Crystal, Space group, System, Functional, Shortest sulfur-nitrogen distance [Å], Shortest sulfur-tantalum distance [Å], Distance between the S atom and the closest N site of the perfect lattice [Å], Site-to-site distance d for the S jump [Å]
TaN, P-6m2, "S migration by the interstitial mechanism, at rest S takes a site of N and pushes that atom out, at the highest saddle for diffusion within the (001) plane, S next to 3 N and 3 Ta", r²SCAN, 1.86, 2.15, 1.38, 0.83